clean Mo(110) vs. a-Si$_3$N$_4$, σ(NH$_2$) = 4.3 nm⁻², σ(NH) = 4.3 nm⁻², initial uptake of MoO2Cl2 after the inhibitor hexafluoroacetylacetone (enol) (100 Pa; a full layer wherever it stays), precursor partial pressure 10 Pa; transition-state theory on r2SCAN+rVV10 (no better than guessing on published processes) (remark: this method missed its lab check on sticking probabilities; first steps on ideal surfaces, not a film's selectivity; one patch of a glass that a learned potential made; the slab has a lower form; this approach missed its lab check on selectivity; uptake on Mo(110) is rough; uptake on Si3N4 may be too high); log10 of the uptake rate on Mo(110) over that on Si3N4 (400 °C): -1.0; log10 of the uptake rate on Mo(110) over that on Si3N4 (550 °C): -0.6